formula, case, theory, remark, quadrupole coupling C_Q of ¹⁷O [MHz]
non-crystalline InGaZnO4 formed by cooling at 270 kelvin per picosecond, "O atom (bonded to 2 In, 1 Ga and 1 Zn; 3.90 Å from the defect) at an O vacancy (charge +2; the missing O was bonded to 2 In and 1 Ga; nearest metals Ga at 2.1 Å, In at 2.4 Å, In at 2.8 Å, Ga at 3.5 Å and In at 3.8 Å)", HSE06 on r²SCAN geometries, such values missed their lab check; a learned potential made the glass; includes a lasting rearrangement of the glass, -3.85